DFT results

According to GGA-PBEsol, an Au-for-Ni substitution in awaruite (Ni<sub>3</sub>Fe) (1-in-24 replacement) has a substitution energy of 0.77 eV.
At the GAM level, a vanadium-for-W substitution (next to 4 Ag, 4 Al and 4 Cu) in Ag2 Al3 Cu1 W2 (P4mm, #99) (1-in-8 replacement) (remark: doubtful: it includes the strain energy of another functional's geometry) shows a substitution energy of -1.44 eV.
At the GAM level, an Al-for-Mg substitution (site 2 of 3) in Ba2 Ga1 Mg4 Sn3 (C222, #21) (1-in-12 replacement) (remark: doubtful: it includes the strain energy of another functional's geometry) shows a substitution energy of 0.83 eV.
According to DFT-LDA, a Cu-for-S substitution (site 1 of 3) in S3 Zr1 (P2<sub>1</sub>/m, #11) (1-in-24 replacement) (remark: doubtful: it includes the strain energy of another functional's geometry) has a substitution energy of 1.32 eV.